r2SCAN+rVV10 gives m-phase Hf$_{0.75}$Zr$_{0.25}$O$_{2}$ (P21/c) with a germanium content of 6.25% of all cations (0 GPa, Hf$_{23}$Zr$_{7}$Ge$_{2}$O$_{64}$ quasirandom supercell, single configuration) a mean Ge charge state from Bader partitioning, positive for electron loss of 2.52 e, a mean Hf charge state from Bader partitioning, positive for electron loss of 2.72 e, a mean Zr charge state from Bader partitioning, positive for electron loss of 2.69 e and a mean O charge state from Bader partitioning, positive for electron loss of -1.35 e.